When tetrakis(dimethylamido)hafnium adsorbed on a full inhibitor layer of acetic acid (bound by AcOH + OH* → C2H3O2* + H2O; 0.7 per nm²) on SiOCH model surface of methylated a-SiO2 (2.8 Si-CH3/nm², 1.4 OH/nm²) (A = 1.45 nm² per cell) is calculated with r²SCAN+rVV10 (remark: not checked against measurements; one patch of a glass that a learned potential made; the slab may have a lower form), the molecular adsorption energy (negative if bound) is -0.80 eV. We ran r²SCAN+rVV10 on the reaction Si3H8(g) → SiH(SiH3)2* + H* (dissociative adsorption) at neighbouring atoms of two dimers in one row (bare Si and bare Si) on otherwise hydrogen-terminated Si(001) 2x1 surface (A = 2.36 nm² per surface cell) (remark: not checked against measurements) and found that its adsorption energy before reaction (negative if bound) is -0.47 eV and its reaction energy (from the separated reactants to the product) is -2.78 eV. When vapor-phase GaCl(OH)2 splitting into neutral GaCl(OH) and OH fragments is calculated with PBE0-D3(BJ)//ωB97X-D3(BJ) (remark: not checked against measurements), the bond dissociation energy at 0 K is 4.12 eV. We ran ωB97X-D3(BJ) on gaseous ZrF4(PH3) (name: tetrafluoro(phosphine)zirconium) and found that its Hirshfeld charge on the Zr atom is 0.87 e, its Hirshfeld charge on each F atom is -0.28 e and its Hirshfeld charge on the phosphine ligand is 0.25 e.